DFT results

According to DFT-PBE, Sn2LaTaO6 in C2/m has an average Sn-site bond length (5 nearest neighbors) of 2.489 Å.
According to DFT-PBE, HfSn3O8 in Pm has an average Sn-site bond length (5 nearest neighbors) of 2.041 Å.